First-principles data

ZrTiGe$_{2}$Si$_{2}$ (C2, #5), (100) face, 4.4 Å thick film by PBEsol → density of states within about 0.2 eV of the Fermi energy 0.597 states/eV per atom
HfSTe (P3m1, #156), two-dimensional crystal, 3 layers thick by rSCAN → density of states within about 0.2 eV of the Fermi energy 0.154 states/eV per atom
MoP2 (C2/m), (100) surface, 3.7 Å film by PBE → density of states within about 0.2 eV of the Fermi energy 0.563 states/eV per atom
tetragonal BaFe$_{2}$As$_{2}$ (I4/mmm, #139), (101) face, 3.7 Å thick film by PBE (remark: doubtful) → density of states within about 0.2 eV of the Fermi energy 0.875 states/eV per atom
MoGeSi (I4mm, #107) by PBEsol (remark: doubtful) → density of states within about 0.2 eV of the Fermi energy 0.124 states/eV per atom
Ag$_{2}$Al$_{3}$, (001) slab, roughly 10 angstroms thick, using the ordered phase's crystallographic axes, outermost aluminum atoms replaced by tin by r2SCAN → density of states within about 0.2 eV of the Fermi energy 0.299 states/eV per atom
L21 Ru$_{2}$FeSi, (110) face, 6.3 Å thick film by PBEsol → density of states within about 0.2 eV of the Fermi energy 0.953 states/eV per atom, near-E$_{F}$ spin polarization 5.48 %, largest atomic spin magnetic moment 2.957 Bohr magnetons
Co (Fm-3m), (111) surface, 8.0 Å film by LDA → density of states within about 0.2 eV of the Fermi energy 0.874 states/eV per atom, near-E$_{F}$ spin polarization -61.18 %, largest atomic spin magnetic moment 1.649 Bohr magnetons
YRu$_{2}$P$_{2}$ (I4/mmm, #139) by r²SCAN+SOC → density of states within about 0.2 eV of the Fermi energy 0.342 states/eV per atom
NiAgCu$_{2}$ (P2$_{1}$/m, #11), (010) face, 4.0 Å thick film by r²SCAN+rVV10 (remark: doubtful) → density of states within about 0.2 eV of the Fermi energy 0.646 states/eV per atom
ScAu2 (I4/mmm), (100) surface, 8.8 Å film by PBEsol → density of states within about 0.2 eV of the Fermi energy 0.541 states/eV per atom
TiBr$_{3}$ (R$\bar{3}$, #148), two-dimensional crystal, 1-layer-thick film by PBE+D3(BJ) → density of states within about 0.2 eV of the Fermi energy 0.752 states/eV per atom, near-E$_{F}$ spin polarization 100 %, largest atomic spin magnetic moment 0.811 Bohr magnetons
Nb$_{4}$CN (P2$_{1}$/m, #11), (010) face, 9.3 Å thick film by r²SCAN+rVV10 → density of states within about 0.2 eV of the Fermi energy 0.687 states/eV per atom
RuCoAl$_{2}$ (P4/mmm, #123), (110) face, 4.1 Å thick film by r2SCAN → density of states within about 0.2 eV of the Fermi energy 0.554 states/eV per atom, near-E$_{F}$ spin polarization 13.85 %, largest atomic spin magnetic moment 1.485 Bohr magnetons
RuCo$_{3}$Ni$_{2}$ (Pmmm, #47) by r2SCAN → density of states within about 0.2 eV of the Fermi energy 1.055 states/eV per atom, near-E$_{F}$ spin polarization -45.67 %, largest atomic spin magnetic moment 1.958 Bohr magnetons
rock-salt SnP (Fm-3m), (001) surface, 16.8 Å film by revPBE → density of states within about 0.2 eV of the Fermi energy 0.485 states/eV per atom
CuAl$_{3}$ (Pm$\bar{3}$m, #221) by PBEsol → density of states within about 0.2 eV of the Fermi energy 0.354 states/eV per atom, mean Fermi velocity ⟨v$_{F}$⟩ 12.85 10⁵ m/s
ZrSi$_{2}$ (Fddd, #70), (110) face, 11.0 Å thick film by rev-vdW-DF2 → density of states within about 0.2 eV of the Fermi energy 0.484 states/eV per atom
bct In, (101) face, 12.9 Å thick film by MS2 → density of states within about 0.2 eV of the Fermi energy 0.477 states/eV per atom
C54 TiGe$_{2}$, (100) face, 6.3 Å thick film by WC → density of states within about 0.2 eV of the Fermi energy 0.915 states/eV per atom
body-centered cubic Mo by WC → density of states within about 0.2 eV of the Fermi energy 0.625 states/eV per atom, mean Fermi velocity ⟨v$_{F}$⟩ 7.858 10⁵ m/s
NbSeTe (P$\bar{3}$m1, #164), two-dimensional crystal, 5 layers thick by PBE+D3(BJ) → density of states within about 0.2 eV of the Fermi energy 1.000 states/eV per atom
fcc Pt by RPBE+SOC → density of states within about 0.2 eV of the Fermi energy 1.588 states/eV per atom, mean Fermi velocity ⟨v$_{F}$⟩ 4.041 10⁵ m/s
fcc Ti, (001) face, 14.2 Å thick film by PBE → density of states within about 0.2 eV of the Fermi energy 1.907 states/eV per atom
ScB$_{2}$, (11$\bar{2}$0) slab, about 11 Å thick, with hafnium in place of the outermost scandium by PBE → density of states within about 0.2 eV of the Fermi energy 0.420 states/eV per atom
PdNiInSb (Pmn2$_{1}$, #31), (100) face, 3.6 Å thick film by PBEsol → density of states within about 0.2 eV of the Fermi energy 0.667 states/eV per atom
L1₁-ordered PtCu, (10$\bar{1}$0) face, 6.3 Å thick film by PW91 → density of states within about 0.2 eV of the Fermi energy 0.838 states/eV per atom
BaFe$_{2}$PAs (I4mm, #107) by r2SCAN → density of states within about 0.2 eV of the Fermi energy 0.533 states/eV per atom
AgCu (P3m1, #156), (11$\bar{2}$0) face, 8.2 Å thick film by r2SCAN → density of states within about 0.2 eV of the Fermi energy 0.272 states/eV per atom
MnCoSi (Pnma, #62), (100) face, 8.4 Å thick film by BLYP → density of states within about 0.2 eV of the Fermi energy 0.782 states/eV per atom, near-E$_{F}$ spin polarization -26.90 %, largest atomic spin magnetic moment 3.487 Bohr magnetons
CrB-type CaSi (Cmcm), (001) surface, 3.9 Å film by revPBE+D3(BJ) → density of states within about 0.2 eV of the Fermi energy 1.185 states/eV per atom
Al$_{2}$MnCu (P4/mmm, #123), (110) face, 4.0 Å thick film by PBEsol → density of states within about 0.2 eV of the Fermi energy 0.525 states/eV per atom, near-E$_{F}$ spin polarization -42.04 %, largest atomic spin magnetic moment 3.192 Bohr magnetons